First-principles data

r2SCAN run on monoclinic ZnP2I [P21/c] finished: G = 13 GPa, modulus of elasticity in tension = 32 GPa